Computed values

compound	symmetry	case	theory	cell volume per atom [Å³/atom]
Sc₂Se₃	Immm, No. 71	-	PET-OMAD-S (machine-learned potential)	23.5
BaPt2Li4	I4/mmm	-	r2SCAN	17.5
gamma-AlTi	-	uniaxial strain ∥ [001]: -3%	r2SCAN+rVV10	15.8
PdFe₄Ta	F4̄3m, No. 216	-	HISS	13.7